DFT results

ferric fluoride (FeF<sub>3</sub>) (space group C2, monoclinic)
functional: r2SCAN+U
ΔH<sub>f</sub>: -2.5 eV atom⁻¹
experiment: FeF3 (R-3c): formation enthalpy = -1042 kJ/mol (298 K)

lithium fluoride (LiF) (space group Pm-3n, cubic)
functional: HSE
net magnetization: 0.0 μB/atom

lead zinc tungstate (Pb<sub>2</sub>ZnWO<sub>6</sub>) (space group R3, rhombohedral)
functional: r2SCANh
computed minimum direct band gap: 3.96 eV
ρ: 9.73 g/cm³
E<sub>hull</sub> (compound itself excluded from the hull): 44 meV/atom

bismuth nickel oxide (BiNiO<sub>3</sub>) (space group R3c, rhombohedral)
functional: r2SCAN+U
ΔH<sub>f</sub>: -1.1 eV atom⁻¹